{"compound": "CaKAsO4", "space_group": "No. 63", "method": "r2SCAN meta-GGA", "net moment [μB per atom]": 0.00}
{"compound": "Ba3In(BO3)3", "space_group": "R-3", "method": "r2SCAN meta-GGA", "net moment [μB per atom]": 0.00}